Formula; Symmetry; Method; Mean interatomic distance between platinum and its 10 nearest neighbouring atoms [angstrom]
Ca2Pt2In; C2/c; r2SCAN meta-GGA; 2.993